{"compound": "hexagonal AgF₂Li", "space_group": "P6₃/mmc", "method": "DFT-PBEsol", "calculated band gap [eV]": 1.63}
{"compound": "monoclinic GaInSSe", "space_group": "Pm", "system": "1 + 1 superlattice", "method": "HSE06@PBE", "calculated band gap [eV]": 1.43}
{"compound": "BiSbSeTe₂", "system": "2D slab", "method": "WC", "calculated band gap [eV]": 0.71}
{"compound": "MoSe₂ (molybdenum(IV) selenide)", "system": "2D slab, two layers, parallel, Se over Se", "method": "rev-vdW-DF2", "calculated band gap [eV]": 1.39}
{"compound": "hexagonal MoNbSe₄", "space_group": "P-6m2", "method": "DFT (LDA)", "calculated band gap [eV]": 0.00}
{"compound": "MoS₂ (molybdenum(IV) sulfide)", "system": "2D slab", "method": "DFT (LDA)", "calculated band gap [eV]": 1.79}
{"compound": "hexagonal MnSb (manganese monoantimonide)", "space_group": "P6₃/mmc", "method": "DFT-r2SCAN", "calculated band gap [eV]": 0.00}
{"compound": "MoTe₂ (molybdenum(IV) telluride)", "system": "2D slab, two layers, turned 180°, Te over Mo", "method": "rev-vdW-DF2", "calculated band gap [eV]": 0.95}
{"compound": "B3 aluminum monophosphide", "experiment": "band gap 2.5 eV (0 K)", "method": "GW (G0W0 from LDA)", "calculated band gap [eV]": 2.40}
{"compound": "rhombohedral CdPb₃S₄", "space_group": "R-3m", "method": "PBE0", "calculated band gap [eV]": 1.63}
{"compound": "Hf4CN3", "space_group": "C2/m", "method": "LDA (VWN)", "calculated band gap [eV]": 0.00}
{"compound": "NbSeTe", "system": "2D slab", "method": "PBE+D3(BJ)", "calculated band gap [eV]": 0.00}
{"compound": "CrPI", "system": "sheet, two layers, turned 180°, P over a hollow", "method": "DFT (LDA)", "calculated band gap [eV]": 0.00}
{"compound": "GaS", "system": "sheet, two layers, turned 180°, S over a hollow", "method": "HSE03", "calculated band gap [eV]": 2.65}
{"compound": "cubic BaSrTi₂O₆ (BST 50/50)", "space_group": "Fm-3m", "system": "1 + 1 superlattice", "experiment": "Ba0.5Sr0.5TiO3 (alloy, Pm-3m): optical gap 3.05 eV (film, spin-coated at 5500 rpm on Si(100), annealed 850 C, reflectance Tauc plot)", "method": "AM05", "calculated band gap [eV]": 1.73}
{"compound": "GeSb2Se4", "system": "sheet, two layers, turned 180°, Se over Se", "method": "rev-vdW-DF2", "calculated band gap [eV]": 0.00}